Computed values

| Formula | Symmetry | System | Method | Result |
|---|---|---|---|---|
| In2Te5 | I4/m | (100) surface, 12.0 Å film | PBE+D3(BJ) | ionization energy 5.08 eV |
| TiNbB2 | Amm2 | Mg substituting for Ti, 1 in 7 | r2SCAN | DOS near EF (about ±0.4 eV) 0.369 states/eV per atom |